Calculated properties

Task: estimate the r²SCAN with HSE06 band edges result for substitutional gold in diamond (C) (in the growth environment that most promotes this defect).
Answer: E_form at the VBM (q = +3) 13.37 eV, E_form at the VBM (q = +2) 12.83 eV, E_form at the VBM (q = +1) 13.63 eV, E_form at the VBM (q = 0) 15.82 eV, E_form at the VBM (q = -1) 19.11 eV and E_form at the VBM (q = -2) 23.83 eV

Task: estimate the r2SCAN result for the (110) surface of Nb3Rh (space group Pm-3n) (ending in Nb over Rh and, on the other side, ending in Nb over Nb and Rh).
Answer: γ_avg 2.86 J/m2 and mean surface stress (fxx + fyy)/2 (tension positive) 1.9 N/m